Computed values

| compound | symmetry | method | average spacing between neighboring layers [Å] |
|---|---|---|---|
| SnPtSSe3 | #6 | rev-vdW-DF2 | 5.538 |
| WMo2S2Se4 | #8 | PBE+D3(BJ) | 6.252 |
| Ta2PdS6 | #12 | PBE+D3(BJ) | 5.692 |
| TiSnS2Se2 | #10 | PBE+D3(BJ) | 5.693 |
| In4TeSeS2 | #6 | r2SCAN+D3(BJ) | 8.466 |
| WMoSe4 | C2/m | r2SCAN+rVV10 | 6.565 |
| LiBiCl4 | #12 | PBE+D3(BJ) | 5.894 |
| SnGeBi4S8 | #12 | rVV10 | 12.59 |
| Tl4O3 | #11 | rev-vdW-DF2 | 10.38 |
| WTiMoS6 | #8 | PBE+D3(BJ) | 5.883 |
| Bi3SbTe6 | #8 | PBE+D3(BJ) | 10.04 |
| In4Se3S | #8 | PBE+D3(BJ) | 8.224 |